zinc-blende GaP [F-43m], N on P's site next to Zn on Ga's site, charge -1, atom: Ga with 1 N at 2.01 Å and 3 P at 2.40 to 2.41 Å, 2.0 Å from the defect by r2SCAN meta-GGA -> ground-state Bader charge of Ga 0.99 e, change in Ga Bader charge relative to the perfect crystal 0.19 e
IrO$_2$ [P4$_2$/mnm], Ga interstitial migration by r2SCAN meta-GGA -> QTAIM charge of Ga in the ground-state configuration 1.85 e, Ga magnetic moment in the lowest-energy configuration 0 Bohr magnetons, ΔV$_{rel}$ (ground state) 14.3 Å³, closest Ga-O contact in the lowest-energy structure 1.88 Å
beta-Ga$_2$O$_3$ [C2/m], Pt$_{\mathrm{Ga}}$, defect charge -1, Ga site with CN = 6, host d(Ga–O) = 1.94–2.07 Å by r2SCAN meta-GGA -> q$_{Bader}$(Ga) averaged over 3 atoms 3.3 Å from the defect center 1.91 e, q$_{Bader}$(Ga) averaged over 2 atoms 3.4 Å from the defect center 1.90 e, Q_Ga (Bader, single atom at r = 3.5 Å from the defect centre) 1.91 e, Q_O (Bader, single atom at r = 4.8 Å from the defect centre) -1.30 e, Q_O (Bader, single atom at r = 5.0 Å from the defect centre) -1.29 e
zincblende GaAs [F$\bar{4}$3m], nearest-neighbor N$_{\mathrm{As}}$–Ga$_{\mathrm{As}}$ pair, defect charge of -2 by r2SCAN meta-GGA -> Q_Ga (Bader, single atom at r = 1.1 Å from the defect centre) 0.60 e, Q_Ga (Bader, single atom at r = 2.0 Å from the defect centre) -0.04 e, q$_{Bader}$(Ga) averaged over 2 atoms 2.8 Å from the defect center 0.87 e, q$_{Bader}$(Ga) averaged over 2 atoms 3.2 Å from the defect center 0.43 e, q$_{Bader}$(As) averaged over 2 atoms 3.4 Å from the defect center -0.68 e, Q_Ga (Bader, single atom at r = 3.8 Å from the defect centre) 0.88 e
amorphous InGaZnO4 with 6.9 OH per nm², surface Ga atom (bonded to 4 O, and to O of the adsorbate; 1.1 Å below the adsorbate-free surface's top heavy atom) beside the adsorbed product of the step O-MoF5* + H2O → O-MoF4(OH)* + HF (earlier: MoF6 binds at O-H and loses F as HF), coverage 0.86 per nm² by r²SCAN on r²SCAN+rVV10 geometries (remark: one small patch, and a learned potential made the glass; the surface is metastable, as it has a lower form; the product may have lower forms) -> Bader charge on Ga in the ground state 1.95 e, Bader charge of Ga with the core hole (hole charge included) 2.36 e